Simulation summary

At the DFT (r2SCAN) level, Ba2InO4 (001) (I4/mmm, tetragonal) (19.8 Å film) shows an E_surf of 0.57 J/m2.